Computed values

* NiHfSi(210) in Pnma, #62, treated as non-magnetic: DFT (r2SCAN) surface energy per unit area 2.18 J/m^2
* La3Sb2S in Fddd, #70: r2SCAN+rVV10 magnetic moment 0.00 Bohr magnetons per atom
* SnNbHf in Cmce, #64: DFT (r2SCAN) E_f -0.35 eV atom⁻¹
* HgCa3O4 in Pmmn, #59: perturbation theory (r2SCAN) electronic relative permittivity ε_el provided to AMSET 4.1
* Ti4ON3 in Pm-3m, #221: DFT (r2SCAN) atomic volume 9.5 Å^3/atom
* Sc4GeTe4 in C2/m: r2SCAN+rVV10 (remark: without scattering by electrons) lattice thermal conductivity along the a axis at room temperature from the Boltzmann transport equation with r2SCAN 4.41 W/mK, κ_lat,b (300 K, BTE, r2SCAN) 6.99 W/mK, c-axis lattice thermal conductivity at room temperature from the Boltzmann transport equation with r2SCAN 4.42 W/mK, isotopically pure average lattice thermal conductivity at room temperature (r2SCAN, BTE) 5.42 W/mK, κ_L along the highest-κ direction at room temperature (r2SCAN, BTE) 6.99 W/mK
* Hf3Y4O12 in P-1, #2: DD-RSH-CAM with spin-orbit coupling calculated lowest direct band-to-band transition energy minus band gap in DD-RSH-CAM 0.00 eV
* Ga2TeS2(110) in I41md, #109: r2SCAN+rVV10 surface energy per unit area 0.66 J/m^2
* InScS3 in Fddd, #70: hybrid DFT (HSE06) calculated band gap 2.38 eV
* quaternary Heusler SnNiCoMn: DFT (r2SCAN) volumetric mass density 8.79 g/cm³, energy relative to competing phases -14 meV atom⁻¹, atomisation energy per atom 4.18 eV atom⁻¹, density of states at the Fermi energy 0.22 per eV per atom
* In2TiMg(103) in P4/mmm, #123: r2SCAN+rVV10 work function 4.08 eV
* In2BaTe4 in Cccm, #66: DFT (r2SCAN) lattice thermal conductivity along the a axis at room temperature from the Boltzmann transport equation with r2SCAN 1.79 W/mK, κ_lat,b (300 K, BTE, r2SCAN) 0.99 W/mK, c-axis lattice thermal conductivity at room temperature from the Boltzmann transport equation with r2SCAN 0.98 W/mK, mean free path above which phonons carry half of the heat at room temperature (Boltzmann transport, r²SCAN) 24.9 nm, isotopically pure average lattice thermal conductivity at room temperature (r2SCAN, BTE) 1.26 W/mK, τ_4ph⁻¹/τ_tot⁻¹ for heat-carrying modes (r2SCAN-BTE, T = 300 K) 9.4 %
* Sn2Cd2AsP3 in C2, #5: hybrid DFT (HSE06) E_f -0.17 eV atom⁻¹
* ZnMg4O5 in I4/m, #87: DD-RSH-CAM with spin-orbit coupling calculated lowest direct band-to-band transition energy minus band gap in DD-RSH-CAM 0.29 eV
* ScCuSrTe3 in Cmcm, #63: r2SCAN's bands fitted to HSE06's (with spin-orbit coupling) E_g of the adopted band structure in HSE06 with spin-orbit interaction 0.65 eV
* Ag2Sr in Imma, #74: OFR2 magnetic moment 0.00 Bohr magnetons per atom
* O3-NaCrO2 in R-3m: r2SCAN+U atomic volume 10.2 Å^3/atom
* SrZn2O3 in Cmc21, temperature: 300: DFT (r2SCAN) c-axis lattice thermal conductivity at room temperature from the Boltzmann transport equation with r2SCAN 5.18 W/mK
* Mo2Tl3LiO8 in P63mc, #186: DFT (r2SCAN) volumetric mass density 6.33 g/cm³, energy relative to competing phases -5 meV atom⁻¹, atomisation energy per atom 4.83 eV atom⁻¹
* Au3Zr5 in P4/mmm, #123: DFT (r2SCAN) atomic volume 20.8 Å^3/atom
* Zr2As3Se in P4mm, #99: DFT (PBEsol) magnetic moment 0.00 Bohr magnetons per atom
* La4Ge2Cl3 in P-3m1, #164: rev-vdW-DF2 volumetric mass density 5.09 g/cm³, energy relative to competing phases 12 meV atom⁻¹, density of states at the Fermi energy 0.27 per eV per atom
* MgZnS2 in P-4m2: DFT (r2SCAN) shear modulus G 27 GPa, Young's modulus E 70 GPa
* barium zirconium borate in R-3c, #167: r2SCAN with the gap of HSE06, with independent particles maximum principal long-wavelength index of refraction 1.79, effective single-oscillator energy 11.1 eV
* zinc-blende GeSi in F-43m, #216: DFT (r2SCAN) κ_L along the highest-κ direction at room temperature (r2SCAN, BTE) 135.15 W/mK
* FeLaSi2 in Cmcm, #63: DFT (r2SCAN) E_f -0.58 eV atom⁻¹
* ferroelectric lithium tantalate: DFT (r2SCAN) volumetric mass density 7.45 g/cm³, energy relative to competing phases -38 meV atom⁻¹, atomisation energy per atom 6.53 eV atom⁻¹; vs experiment: density 7.46 g/cm³ (trigonal (3m), single crystal)
* Al2Zn3Te6 in R3, #146: r2SCAN+rVV10 lattice thermal conductivity along the a axis at room temperature from the Boltzmann transport equation with r2SCAN 4.63 W/mK, κ_lat,b (300 K, BTE, r2SCAN) 4.63 W/mK, c-axis lattice thermal conductivity at room temperature from the Boltzmann transport equation with r2SCAN 4.95 W/mK, mean free path above which phonons carry half of the heat at room temperature (Boltzmann transport, r²SCAN) 121.3 nm, isotopically pure average lattice thermal conductivity at room temperature (r2SCAN, BTE) 4.82 W/mK, τ_4ph⁻¹/τ_tot⁻¹ for heat-carrying modes (r2SCAN-BTE, T = 300 K) 8.7 %
* MgK6Te4 in P63mc, #186: r2SCAN+rVV10 atomic volume 39.4 Å^3/atom
* Hg2CuTe3 in Imm2, #44: r2SCAN+rVV10 unscreened plasma frequency along a 3.31 eV, b-axis plasma energy ħω_p 3.09 eV, plasma frequency along the c axis 3.21 eV, maximum plasma frequency over all directions 3.31 eV
* PtPrBa2 in P4/nmm, #129: r2SCAN+rVV10 E_f -0.55 eV atom⁻¹
* Bi2CaTe4 in R-3m, #166: r2SCAN+rVV10 wavenumber of the lowest optical phonon at the Γ point 27 cm⁻¹, maximum zone-center phonon frequency with LO-TO splitting 221 cm⁻¹, out-of-plane ε_0 15.93